{"compound": "cyclo[CH(O)CHCHCHCH]_ad + O_ad → cyclo[CCHCH(O)CHCH]_ad + OH_ad on the (10-11) surface of Ru", "method": "r²SCAN+rVV10//rev-vdW-DF2", "remark": "not checked against measurements", "reaction energy (each species adsorbed separately) [eV]": 0.47}
{"compound": "reaction NH3* + Cl* → NH2* + HCl* on the Mo(110) surface", "method": "r²SCAN+rVV10//rev-vdW-DF2", "remark": "not checked against measurements", "reaction energy (each species adsorbed separately) [eV]": 1.78}